ZrGe2N4 in R-3
functional: r²SCAN
calculated density: 5.14 g cm⁻³
cohesive energy (E_coh): 5.28 eV/atom

PaPt3B2 in Cmmm
functional: r²SCAN
remark: the magnetic order is undecided
site magnetic moment (max.): 0.80 Bohr magnetons
magnetic polarization J: 0.00 T
absolute DOS spin polarization at EF: 0.00 %
energy of the lowest non-ferromagnetic order relative to the ferromagnetic state: -3 meV per magnetic atom

Ga2Te3 (digallium tritelluride) in Cc
functional: r2SCAN+rVV10
magnetization M: 0.00 μ_B/atom

ZrCoRhIn in F-43m
functional: r²SCAN
calculated density: 9.33 g cm⁻³
energy above the lowest-energy combination of other phases: -3 meV/atom
cohesive energy (E_coh): 5.14 eV/atom
D(EF): 0.31 per eV per atom

ScB4 in P4/mbm
functional: r²SCAN
K0: 183 GPa

Ag2Cu2FeGa3Se8 in P-4m2
functional: r²SCAN
site magnetic moment (max.): 3.47 Bohr magnetons
magnetic polarization J: 0.00 T
energy of the lowest non-ferromagnetic order relative to the ferromagnetic state: -359 meV per magnetic atom

Cu2Au2TiO4 in P-1
functional: r2SCAN+U
mean atomic volume: 12.4 A^3/atom

α-V2O5 in Pmmn
functional: r2SCAN+rVV10
K0: 79 GPa
measured: bulk modulus 50 GPa

MnRhZrO5 in P21/c
functional: r2SCAN+U
magnetization M: 0.00 μ_B/atom

CsRbAg2(NO3)2F2 in P-6m2
functional: HSE
theoretical Eg: 3.37 eV

Mg4B6O13 in I-43m
functional: r²SCAN
formation enthalpy: -2.77 eV/atom

CoNi2P in I-4
functional: GGA-PBEsol
calculated density: 8.29 g cm⁻³
D(EF): 0.85 per eV per atom

Al4(P2S6)3 in C2
functional: r2SCAN+rVV10
K0: 33 GPa

SrSn2Se5 in Pna21
functional: r²SCAN
mean atomic volume: 28.9 A^3/atom

MgAlNbWN4 in Pbcm, (210) surface
functional: r²SCAN
E_surf: 2.48 J/m²

BaNi2Al in Cmme, no spin
functional: r²SCAN
formation enthalpy: -0.34 eV/atom